monoclinic Ga$_2$Al$_2$InBP$_6$ (space group Cm); HSEsol; calculated energy band gap 1.39 eV
Ag2GeSbS4 (space group Pmn21), Se substituting for S (site 2 of 3), 1 in 16; r2SCAN; lattice constant a 9.779 angstrom; cell length b 6.226 angstrom; c lattice constant 6.032 angstrom; avg. dopant–NN distance (4 neighbors) 2.669 angstrom; atomic volume change ΔΩ/Ω$_0$ 1.714 %
tetragonal Ni$_2$PdPtSi$_2$ (space group P4mm), point defect Al$_{\mathrm{Ni}}$, sublattice concentration 1/8; PBEsol; electronic density of states near the Fermi level (within about 0.4 eV) 0.358 states/eV per atom
Mg2NiCu3 (space group R-3m); LDA; electronic density of states near the Fermi level (within about 0.4 eV) 0.392 states/eV per atom
tetragonal AlIn$_2$Zr$_3$ (space group P4/mmm), point defect Tl$_{\mathrm{Al}}$, sublattice concentration 1/4; optB88-vdW; electronic density of states near the Fermi level (within about 0.4 eV) 0.692 states/eV per atom
Sc2Pd2Ag (space group P4/mbm), (100) surface, 3.7 Å film; r2SCAN; surface energy σ 1.51 J/m2
MgPt8 (space group I4/mmm), (110) surface, 17.6 Å film; rev-vdW-DF2; electronic density of states near the Fermi level (within about 0.2 eV) 1.077 states/eV per atom
ZrTaCoSi2 (space group I-4m2); PET-OMat-S (machine-learned potential); VRH shear modulus G 54.24 GPa; Hill Young's modulus E$_H$ 146.6 GPa; elastic stiffness coefficient c$_{11}$ 219.2 GPa; elastic stiffness coefficient c$_{12}$ 144.9 GPa; elastic stiffness coefficient c$_{13}$ 113.1 GPa; elastic stiffness coefficient c$_{33}$ 300.8 GPa
Al8P2As3Sb3 (space group Cm), Te substituting for Sb (site 1 of 3), 1 in 12; HSE06 (remark: doubtful: it includes the strain energy of another functional's geometry); substitution energy E$_{sub}$ 0.49 eV
tetragonal CuAgCs$_2$Br$_6$ (space group I4/mmm), (100) facet, 3.7 Å slab; r2SCAN; ionization potential 6.24 eV
monoclinic SnHfS$_2$Se$_2$ (space group C2), neutral point defect Sn$_{\mathrm{i}}$, 24-atom supercell; r2SCAN; calculated energy gap between occupied and unoccupied states 0.000 eV
HfZr4Se10 (space group C2/m), neutral Se interstitial, 30-atom cell; HSE06+D3(BJ); calculated width of the largest electronic gap close to E$_F$ 0.830 eV; calculated energy gap between occupied and unoccupied states 0.830 eV
tetragonal VTiGe (space group P4/nmm), (001) facet, 7.0 Å slab; r2SCAN; work function 3.33 eV
monoclinic Bi$_2$Ba$_5$O$_2$ (space group C2/m), (001) facet, 15.5 Å slab; HSE06; calculated smallest valence-to-conduction band gap at the same k-point 1.348 eV
orthorhombic MoTa$_3$ (space group Pmma); optPBE-vdW; electronic density of states near the Fermi level (within about 0.2 eV) 0.929 states/eV per atom
trigonal AlAu$_6$La$_2$ (space group P-3m1); HSE12; calculated energy band gap 0.00 eV